First-principles data

* the first transition state in the aqueous oxidation of the Si-H bond of Si(SiH3)(NH2)(OH)-H (a cluster model of silicon with nitrogen) by peracetic acid, 3 further explicit waters, etchant at 1 mol/L, multistep oxidation; at this point: Si-O forms: B3LYP-D4/C-PCM internuclear distance of the scissile Si–H bond to the leaving group 1.502 Å, modulus of the imaginary frequency ω_i 77 cm⁻¹, d(Si–O) of the forming bond 2.230 Å, attack angle relative to the bond to the leaving group 171 deg
* gas-phase oxidative addition Rh(EtCp) + SiH4 → RhH(EtCp)(SiH3): ωB97X-D3(BJ) d(Si–H) of the broken bond in the product 2.31 Å, Mayer bond order (MBO) of the cleaved Si–H bond in the product 0.14, d(Rh–Si) of the new bond in the product 2.14 Å, Mayer bond order of the product's new rhodium–silicon bond 1.17, d(Rh–H) of the new bond in the product 1.56 Å, Mayer bond order of the product's new rhodium–hydrogen bond 0.79
* gaseous SiH3(NMe2)⁺, doublet, cation of: (dimethylamino)silane: ωB97X-D3(BJ) Si–H distance (center to ligand) 1.476 Å, d(Si–N) 1.838 Å, H-Si-H bond angle (min.) 114 deg, largest angle subtended at Si by two H atoms 115 deg, smallest H–Si–N valence angle 103 deg, largest ∠H–Si–N 105 deg
* gaseous SiH2(nBu), name: butyldihydridosilicon: ωB97X-D3(BJ) Si–H distance (center to ligand) 1.494 Å, Si–C distance (center to ligand) 1.882 Å, smallest C–Si–H valence angle 110 deg, largest ∠C–Si–H 111 deg, H–Si–H angle 109 deg
* insertion reaction SiH3CH3 + SiH2 → CH3SiH2SiH3 in the gas phase: ωB97X-D3(BJ) R_Si–H (reacting bond in reactant 1) 1.49 Å, Mayer's bond order for the reacting silicon-hydrogen bond in the first-listed reactant 0.95, Si partial charge in the first reactant (Hirshfeld scheme) 0.31 e
* second transition state in the aqueous cleavage of the Si-H bond of Si(OSiH3)(SiH3)(OH)-H (a cluster model of silicon with oxygen) by HF2⁻, 3 further explicit waters, etchant at 1 mol/L, associative path; at this point: Si-H breaks and H transfer: B3LYP-D4/C-PCM internuclear distance of the scissile Si–H bond to the leaving group 1.765 Å, modulus of the imaginary frequency ω_i 386 cm⁻¹
* the gas-phase insertion Si2H6 + SiH2 → Si3H8: ωB97X-D3(BJ) d(Si–H) of the broken bond in the product 3.16 Å, Mayer bond order (MBO) of the cleaved Si–H bond in the product 0.00, Si-Si distance (new bond in the product) 2.33 Å, Si-Si Mayer bond order (new bond in the product) 0.94, d(Si–H) of the new bond in the product 1.49 Å, Mayer bond order of the product's new silicon–hydrogen bond 0.95
* intermediate in the aqueous oxidation of the Si-H bond of Si(GeH3)(OH)2-H (a cluster model of SiGe) by HO2⁻, 3 further explicit waters, etchant at 1 mol/L, multistep oxidation; at this point: adduct: B3LYP-D4/C-PCM internuclear distance of the scissile Si–H bond to the leaving group 1.489 Å
* gaseous SiH(vinyl), name: hydrido(vinyl)silicon: ωB97X-D3(BJ) Si–H distance (center to ligand) 1.524 Å, Si–C distance (center to ligand) 1.871 Å, C–Si–H angle 97 deg
* the second transition state in the aqueous cleavage of the Si-H bond of SiH(SiH3)2-H (a cluster model of silicon) by HF2⁻, 4 further explicit waters, etchant at 1 mol/L, associative path; at this point: Si-H breaks and H transfer: B3LYP-D4/C-PCM internuclear distance of the scissile Si–H bond to the leaving group 1.892 Å, modulus of the imaginary frequency ω_i 448 cm⁻¹
* second transition state in the aqueous cleavage of the Si-H bond of Si(OH)F2-H by F⁻, 3 further explicit waters, etchant at 1 mol/L, associative path; at this point: Si-O forms, Si-H breaks and 3 H transfers: B3LYP-D4/C-PCM internuclear distance of the scissile Si–H bond to the leaving group 1.635 Å, modulus of the imaginary frequency ω_i 622 cm⁻¹, d(Si–O) of the forming bond 1.767 Å, attack angle relative to the bond to the leaving group 91 deg
* the first transition state in the aqueous oxidation of the Si-H bond of Si(OSiH3)(SiH3)2-H (a cluster model of silicon's native oxide) by peracetic acid, 3 further explicit waters, etchant at 1 mol/L, multistep oxidation; at this point: Si-O forms and 2 H transfers: B3LYP-D4/C-PCM internuclear distance of the scissile Si–H bond to the leaving group 1.486 Å, modulus of the imaginary frequency ω_i 255 cm⁻¹, d(Si–O) of the forming bond 2.115 Å, attack angle relative to the bond to the leaving group 75 deg
* intermediate in the aqueous cleavage of the Si-H bond of SiH(SiH3)2-H (a cluster model of silicon) by water (helped by HF), 3 further explicit waters, etchant at 1 mol/L, associative path; at this point: adduct: B3LYP-D4/C-PCM internuclear distance of the scissile Si–H bond to the leaving group 1.637 Å, silicon–oxygen distance in the new bond 1.886 Å, entering group–reaction centre–leaving group bond angle 176 deg
* gaseous SiH3Me⁺, doublet, cation of: methylsilane: ωB97X-D3(BJ) Si–H distance (center to ligand) 1.470 Å, d(Si–C) 2.235 Å, smallest C–Si–H valence angle 97 deg, largest ∠C–Si–H 98 deg, H–Si–H angle 118 deg
* the first intermediate in the aqueous cleavage of the Si-H bond of SiH3-H by OH⁻, 3 further explicit waters, etchant at 1 mol/L, associative path; at this point: adduct: B3LYP-D4/C-PCM internuclear distance of the scissile Si–H bond to the leaving group 1.573 Å, silicon–oxygen distance in the new bond 1.932 Å, entering group–reaction centre–leaving group bond angle 177 deg
* intermediate in the aqueous cleavage of the Si-H bond of SiH2(SiH3)-H (a cluster model of silicon) by HF2⁻, 3 further explicit waters, etchant at 1 mol/L, associative path; at this point: adduct: B3LYP-D4/C-PCM internuclear distance of the scissile Si–H bond to the leaving group 1.490 Å, silicon–fluorine distance in the new bond 1.936 Å, entering group–reaction centre–leaving group bond angle 86 deg
* the transition state of the gas-phase insertion SiH(CH3)3 + SiHCl → CH3Si(CH3)2SiH2Cl, singlet path: ωB97X-D3(BJ) interatomic distance R(Si-H) of the cleaving bond 1.78 Å, MBO(Si–H) for the breaking bond 0.34, forming Si–Si bond length 2.41 Å, Mayer bond order of the nascent Si–Si bond 0.71, bond-forming Si···H distance 1.63 Å, MBO(Si···H) for the bond being formed 0.59
* gaseous SiHCl2Br⁺, doublet, cation of: bromodichlorosilane: ωB97X-D3(BJ) d(Si–H) 1.459 Å, shortest Si–Cl bond length (central atom to ligand) 1.967 Å, longest Si–Cl distance from the central atom to a ligand 2.047 Å, d(Si–Br) 2.286 Å, smallest Br–Si–Cl valence angle 81 deg, largest ∠Br–Si–Cl 112 deg
* gas-phase insertion TS for SiHCl3 + SiH2 → SiH3SiCl3, reaction step 2 of 2 on the singlet potential energy surface: ωB97X-D3(BJ) d(Si–H) for the bond broken by the reaction 3.50 Å, Mayer bond order of the reaction's scissile Si–H bond 0.00, Si–Si distance (bond formed in the reaction) 2.94 Å, Si–Si Mayer bond order (bond formed in the reaction) 0.26, Si–H distance (bond formed in the reaction) 1.52 Å, MBO(Si–H) for the bond formed during the reaction 0.93
* the gas-phase oxidative addition IrCp + SiH4 → IrH(SiH3)Cp: ωB97X-D3(BJ) d(Si–H) of the broken bond in the product 2.58 Å, Mayer bond order (MBO) of the cleaved Si–H bond in the product 0.07, d(Ir–Si) of the new bond in the product 2.34 Å, Mayer bond order of the product's new iridium–silicon bond 1.01, d(Ir–H) of the new bond in the product 1.61 Å, Mayer bond order of the product's new iridium–hydrogen bond 0.87
* intermediate in the aqueous oxidation of the Si-H bond of SiH(SiH3)2-H (a cluster model of silicon) by HO2⁻, 3 further explicit waters, etchant at 1 mol/L, multistep oxidation; at this point: adduct: B3LYP-D4/C-PCM internuclear distance of the scissile Si–H bond to the leaving group 1.563 Å, silicon–oxygen distance in the new bond 1.988 Å, entering group–reaction centre–leaving group bond angle 175 deg
* intermediate in the aqueous cleavage of the Si-H bond of Si(SiH3)F2-H (a cluster model of silicon) by HF, 3 further explicit waters, etchant at 1 mol/L, associative path; at this point: adduct: B3LYP-D4/C-PCM internuclear distance of the scissile Si–H bond to the leaving group 1.479 Å
* gaseous SiH2(NEtMe), name: (ethylmethylamido)dihydridosilicon: ωB97X-D3(BJ) Si–H distance (center to ligand) 1.496 Å, d(Si–N) 1.721 Å, H–Si–H angle 111 deg, H–Si–N angle 107 deg
* transition state of the gas-phase ligand metathesis of SiH2I2 with Zn(C2H5)2 yielding SiHI2CH2CH3 and ZnH(C2H5), reaction path with spin multiplicity 1: ωB97X-D3(BJ) interatomic distance R(Si-H) of the cleaving bond 1.57 Å, MBO(Si–H) for the breaking bond 0.59, interatomic distance R(Zn-C) of the cleaving bond 2.19 Å, MBO(Zn–C) for the breaking bond 0.40, bond-forming Si···C distance 2.18 Å, MBO(Si···C) for the bond being formed 0.64